compound & space group & functional & result \\
\hline
C$_{12}$H$_{14}$Cl$_2$N$_6$O$_4$ & P$\bar{1}$ & r2SCAN+rVV10 & C–Cl nearest-neighbor distance 1.80 Å \\
CsRb2Au3Sb2 & R-3m & r2SCAN+rVV10 shifted to the HSE06 gap & refractive index n (λ → ∞) 2.94; high-frequency dielectric constant 8.63; refractive index at 589 nm 3.92; Δn(λ → ∞) 0.035; birefringence Δn at 589 nm 0.011; E$_{onset}$ (direct absorption, α = 1/μm) 1.70 eV \\
CuScSe$_2$ & P2$_1$/c & DFT (r2SCAN) & ΔH$_f$ -1.29 eV per atom \\
CaCe$_2$S$_2$F$_4$ & I4/mmm & DFT (r2SCAN) & m(Ce) 0.96 μB \\
MoAs (molybdenum monoarsenide) & P$\bar{6}$m2 & DFT (r2SCAN) & modulus of the arsenic nuclear quadrupole coupling e²Qq/h 12.6 MHz; maximum arsenic nuclear quadrupole resonance (NQR) frequency 6.31 MHz \\
MoSn$_2$ & P6$_2$22 & DFT (r2SCAN) & worst-axis ρ$_{0λ}$ 61.9 ×10⁻¹⁶ Ω m² \\
Zn$_4$TeSe$_2$S & I$\bar{4}$2m & DFT (r2SCAN) & in-plane (ab) hole effective mass 0.75 m0; hole effective mass along c 0.58 m0 \\
TaPt$_3$ & Pmmn & DFT (r2SCAN) & electronic density of states at the Fermi level N(E$_F$) 0.50 per eV per atom \\
Ru$_2$HfIn & P4/mmm & DFT (r2SCAN) & mean interband ε″ (800–2500 nm) 15 \\
Y$_2$InGa$_3$ & Fmmm & DFT (r2SCAN) & volume-normalized absorption cross section of a small nanosphere in water (400–700 nm) 14 μm²/μm³; volume-normalized absorption cross section of a small nanosphere in water (700–1350 nm) 6.3 μm²/μm³ \\
Cr$_5$Rh$_6$Pt & Immm & DFT (r2SCAN) & total DOS at the Fermi energy calculated with SOC 0.81 per eV per atom; atomisation energy per atom including spin-orbit effects 4.69 eV per atom \\
SrMgSn$_3$ & I$\bar{4}$m2 & DFT (r2SCAN) & theoretical E$_g$ 0.00 eV \\